Formula, System, Functional, net number of unpaired spins at a separation of 1.8 Å, net number of unpaired spins at a separation of 2 Å
isolated system of one neutral calcium atom and one neutral nickel atom, "lowest electronic state found, spin-unrestricted", scalar-relativistic r²SCAN, 0.00, 0.00